DFT results

According to DFT-HSE06, BaCo₂P₂ (P3₂21) has a calculated band gap of 0.61 eV. According to DFT-HSE06, CaYAgTe₃ (P2₁/m) has a calculated band gap of 1.16 eV. According to DFT-HSE06, Li₃ScNp₂Se₆ (C2/m) has a calculated band gap of 1.21 eV. At the DFT-HSE06 level, Ir₃S₈ (R3̄) shows a calculated band gap of 0.77 eV.